- RbAgUS₃ (#63), (010) surface plane, outermost layer Rb, subsurface 2 S, from the bulk band edges: r²SCAN+rVV10 electron affinity 2.1 eV
- NaGdSe₂ (#166), (0001) surface plane, outermost layer a half-occupied layer of Na, subsurface Se, from the bulk band edges: r²SCAN+rVV10 electron affinity 1.3 eV
- red lead (Pb₃O₄), (110) surface plane, outermost layer Pb, subsurface O, from the bulk band edges: r2SCAN meta-GGA electron affinity 3.5 eV
- AgB₃O₅ (#33), (010) surface plane, outermost layer BO, subsurface O, from the bulk band edges: HSE06 hybrid DFT electron affinity 3.6 eV
- ordered Mg₀.₂₅Hg₀.₇₅Te (#31), (100) surface plane, outermost layer Hg₂Te₂, subsurface MgHgTe₂, from the bulk band edges: HSE06 hybrid DFT electron affinity 4.6 eV
- CdGa₄Sb₄S (#160), (011̄20) surface plane, outermost layer Ga₄Sb₄, subsurface CdS, from the bulk band edges: r²SCAN+rVV10 electron affinity 4.3 eV
- V2Fe3Ge2 (R3m), (01-15) surface, ending in Ge over Fe and V, from the bulk band edges: r2SCAN meta-GGA electron affinity 4.4 eV
- zavaritskite (bismuthyl fluoride), (101) surface plane, outermost layer Bi, subsurface O, from the bulk band edges: HSE06 hybrid DFT electron affinity 1.5 eV
- skutterudite Co₂Ge₃S₃, (101̄1) surface plane, outermost layer GeS₂, subsurface Ge, from the bulk band edges: r2SCAN meta-GGA electron affinity 4.0 eV
- Li₃LaAs₂ (#164), (011̄2) surface plane, outermost layer As, subsurface Li, from the bulk band edges: HSE06 hybrid DFT electron affinity 3.4 eV
- strontium titanium trioxide (SrTiO₃) (#99), (110) surface plane, outermost layer a half-occupied layer of O, subsurface SrTiO, from the bulk band edges: r2SCAN meta-GGA electron affinity 4.0 eV [observed: SrTiO3 (Pm-3m): electron affinity = 3.9 eV]
- zinc-blende cadmium(II) selenide (#216), (100) surface plane, outermost layer a half-occupied layer of Cd, subsurface Se, from the bulk band edges: HSE06 hybrid DFT electron affinity 4.4 eV [observed: CdSe (hexagonal, P63mc): electron affinity = 4.95 eV]
- diarsenic triselenide (As₂Se₃) (#12), (201) surface plane, outermost layer Se, subsurface Se and As, from the bulk band edges: r²SCAN+rVV10 electron affinity 4.6 eV
- Ca4MgS5 (Immm), (011) surface, ending in half a plane of Mg over S, from the bulk band edges: r2SCAN meta-GGA electron affinity 2.5 eV
- BaLaBi₂S₆ (#14), (010) surface plane, outermost layer BaS, subsurface BaS, from the bulk band edges: HSE06 hybrid DFT electron affinity 3.0 eV
- aluminum orthoniobate (AlNbO₄) (#13), (011) surface plane, outermost layer O, subsurface Al, from the bulk band edges: HSE06 hybrid DFT electron affinity 3.2 eV
- DyAgSe2 (P212121), (001) surface, ending in Se over DyAg, Se and Se, from the bulk band edges: HSE06 hybrid DFT (remark: 4f levels left out) electron affinity 4.3 eV
- 15R-zinc monosulfide, (101̄4) surface plane, outermost layer Zn, subsurface Zn and S, from the bulk band edges: HSE06 hybrid DFT electron affinity 2.8 eV [observed: ZnS (phase not stated): electron affinity = 3.82 eV (300 K)]
- Zn₃SeS₂ (#9), (101) surface plane, outermost layer Zn₃SeS₂, subsurface Zn₃SeS₂, from the bulk band edges: r2SCAN meta-GGA electron affinity 3.8 eV
- GdTa₃O₉ (#12), (201) surface plane, outermost layer Gd, subsurface 2 O, from the bulk band edges: HSE06 hybrid DFT electron affinity 3.1 eV
- C3A (Ca₃Al₂O₆) (#139), (103) surface plane, outermost layer 2 O, subsurface Al and Ca, from the bulk band edges: HSE06 hybrid DFT electron affinity 1.0 eV
- BaAl₂O(BO₃)₂ (#155), (101̄4) surface plane, outermost layer AlO, subsurface O, from the bulk band edges: r2SCAN meta-GGA electron affinity 1.2 eV
- nickel thioindate (NiIn₂S₄) (#74), (110) surface plane, outermost layer a half-occupied layer of In, subsurface S, from the bulk band edges: HSE06 hybrid DFT electron affinity 4.0 eV
- zirconium trisulphide (ZrS₃) (#63), (130) surface plane, outermost layer S, subsurface S (out of ZrS), Zr (out of ZrS), S and S, from the bulk band edges: r²SCAN+rVV10 electron affinity 4.6 eV